First-principles data

Crystal  Symmetry  Case  Theory  Result
S6 Se1 Te1 Ti4  Cm  -  optB88-vdW  calculated bandgap 0.00 eV
Ge1 Ni1 Si1  P4/mmm  -  GGA-PBEsol  density of electronic states g(E) within roughly 0.4 eV on either side of the Fermi level 0.320 states/eV per atom
Cu7 La1 O12  Im-3  neutral oxygen-site vacancy, relative to the pure elements, supercell of 40 atoms  r2SCAN meta-GGA  E_form 1.19 eV
Ba6 Hg1 In3 Zn2  Immm  -  r2SCAN meta-GGA  density of electronic states g(E) within roughly 0.4 eV on either side of the Fermi level 0.738 states/eV per atom; polycrystalline shear modulus in the Voigt-Reuss-Hill approximation 14.74 GPa; Hill-averaged Young's modulus 36.77 GPa; highest Gamma-point phonon wavenumber of the calculated cell 93.21 1/cm; energy relative to the composition-weighted average of Ba2ZnIn and Ba2HgIn in their Fm-3m forms -0.052 meV atom⁻¹; ν (Hill average) 0.247
Cu3VSSe3  R3m  -  PET-OMAD-S+D3(BJ) (machine-learned potential)  mean atomic volume 19.1 Å3/atom
LaMn6Sn4Ge2  P6/mmm  (10-11) surface, 4.1 Å film  PBEsol+DMFT  largest long-lived d-shell local moment in the paramagnetic state 3.472 μB; max. instantaneous d moment 3.636 μB
At1 F1 Pb1  -  two-dimensional crystal  r2SCAN meta-GGA  IP 6.19 eV
Ir2 Pd1 Si2(100) surface  P4/mbm  17.5 Å thick  BLYP  work function Φ 4.38 eV